Crystal & Space group & Case & Method & Remark & Result \\
\hline
VSnS3Se & P21/m & - & HSE06 hybrid DFT & - & calculated band gap 0.00 eV \\
MgCdZnO$_{3}$ (magnesium cadmium zinc oxide) & Imm2 & Sb atom occupying a Cd lattice site (Sb$_{Cd}$), sublattice concentration 1/5 & DFT (PBEsol) & doubtful: it includes the strain energy of another functional's geometry & substitution energy E$_{sub}$ 1.10 eV \\